Computed values

Calculations on ordered Ge₀.₃₇₅Si₀.₆₂₅ (space group P3m1) with PET-OMAD-S (machine-learned potential) yield a formation energy of 0.01 eV per atom.